{"compound": "fluorinated β-Ga2O3(010), with 11.6 F per nm²", "system": "reaction Ga* + F* + Hacnac(g) → Ga(acnac)* + HF(g) (acnac = 4-iminopent-2-en-2-olate) at a top Ga atom (originally bonded to 3 F and 2 O), 1.37 nm² cell", "method": "rev-vdW-DF2//r2SCAN+rVV10", "remark": "not checked against measurements; the surface is metastable, as it has a lower form", "ΔE of ligand uptake [eV]": -1.16}
{"compound": "HfF4(100)", "system": "reaction Hf(PMe3)* + PMe3(g) → Hf(PMe3)2* at a top Hf atom (originally bonded to 6 F), 1.52 nm² cell", "method": "RPBE//r2SCAN+rVV10", "remark": "not checked against measurements; a state may be metastable", "ΔE of ligand uptake [eV]": 1.44}
{"compound": "F-terminated α-Al₂O₃(0001) (10.2 F/nm²)", "system": "reaction Al* + TMEDA(g) → Al(TMEDA)* (TMEDA = tetramethylethylenediamine) at a top Al atom (originally bonded to 3 F and 3 O), restructured surface, 1.37 nm² supercell", "method": "HSE06-D3(BJ)//r2SCAN+rVV10", "remark": "not checked against measurements; the starting site has a lower form; the surface has many rebuilt forms, and lower ones may exist", "ΔE of ligand uptake [eV]": -2.40}
{"compound": "α-AlF₃(011̄2), 5c site", "system": "reaction AlI2* + F* + HI(g) → AlI3* + HF(g) at a top Al atom (originally bonded to 5 F), simulation cell with a 1.92 nm² cross-section parallel to the surface", "method": "r2SCAN+rVV10", "remark": "not checked against measurements; a state may be metastable", "ΔE of ligand uptake [eV]": 1.76}
{"compound": "amorphous HfO2 with 6.7 F per nm²", "system": "reaction Hf* + F* + HI(g) → HfI* + HF(g) at a top Hf atom (originally bonded to 5 F and 1 O), 1.19 nm² cell", "method": "ωB97M-V//r2SCAN+rVV10", "remark": "not checked against measurements; one patch of a glass that a learned potential made; the surface is metastable, as it has a lower form", "ΔE of ligand uptake [eV]": 0.22}
{"compound": "clean monoclinic HfO₂(1̄11) surface", "system": "reaction Hf(acac)* + Hacac(g) → Hf(acac)2* + H* (on O) at a top Hf atom (originally bonded to 6 O), simulation cell with a 1.31 nm² cross-section parallel to the surface", "method": "ωB97M-V//r2SCAN+rVV10", "remark": "not checked against measurements; a state may be metastable; crowded by its periodic images", "ΔE of ligand uptake [eV]": -2.45}
{"compound": "(100) face of β-ZrF₄", "system": "reaction Zr* + TMEDA(g) → Zr(TMEDA)* (TMEDA = tetramethylethylenediamine) at a top Zr atom (originally bonded to 6 F), simulation cell with a 1.54 nm² cross-section parallel to the surface", "method": "ωB97M-V//r2SCAN+rVV10", "remark": "not checked against measurements", "ΔE of ligand uptake [eV]": -2.19}
{"compound": "(100) facet of HfF₄", "system": "reaction Hf* + PMe3(g) → Hf(PMe3)* at a top Hf atom (originally bonded to 6 F), simulation cell with a 1.52 nm² cross-section parallel to the surface", "method": "r2SCAN+rVV10", "remark": "not checked against measurements", "ΔE of ligand uptake [eV]": -1.80}
{"compound": "GaF3(01-12) at its fivefold site", "system": "reaction Ga(CH3)2* + F* + CH4(g) → Ga(CH3)3* + HF(g) at a top Ga atom (originally bonded to 5 F), 2.01 nm² cell", "method": "rev-vdW-DF2//r2SCAN+rVV10", "remark": "not checked against measurements; a state may be metastable", "ΔE of ligand uptake [eV]": 1.92}
{"compound": "(111) facet of CaF₂", "system": "reaction Ca(acac)* + F* + Sn(acac)2(g) → Ca(acac)2* + SnF(acac)(g) at a top Ca atom (originally bonded to 7 F), simulation cell with a 1.52 nm² cross-section parallel to the surface", "method": "r2SCAN+rVV10", "remark": "not checked against measurements; crowded by its periodic images", "ΔE of ligand uptake [eV]": 0.13}
{"compound": "bare (101̄0) surface of wurtzite ZnO", "system": "reaction Zn(acnac)* + Hacnac(g) → Zn(acnac)2* + H* (on O) (acnac = 4-iminopent-2-en-2-olate) at a top Zn atom (originally bonded to 3 O), simulation cell with a 1.34 nm² cross-section parallel to the surface", "method": "HSE06-D3(BJ)//r2SCAN+rVV10", "remark": "not checked against measurements; a state may be metastable; crowded by its periodic images", "ΔE of ligand uptake [eV]": -1.95}
{"compound": "LaF3(0001)", "system": "reaction La* + F* + CH3OH(g) → La(OCH3)* + HF(g) at a top La atom (originally bonded to 9 F), 1.33 nm² cell", "method": "rev-vdW-DF2//r2SCAN+rVV10", "remark": "not checked against measurements", "ΔE of ligand uptake [eV]": 0.50}